First-principles data

Task: estimate the HISS result for Mn_Cu in TiCu3 intermetallic (P63/mmc) (1 in 18).
Answer: density of states N(E) averaged over approximately E_F ± 0.4 eV 0.513 states/eV per atom

Q: What does HSE06 give for Zn5In2Te6Se2 (Cm)?
A: The density is 5.482 g/cm3, the mean nearest-neighbor separation is 2.583 Å, the unit cell dimension a is 14.80 Å, the lattice constant b is 8.559 Å, the c lattice constant is 8.603 Å and the cell angle beta (conventional cell) is 124.7 degrees.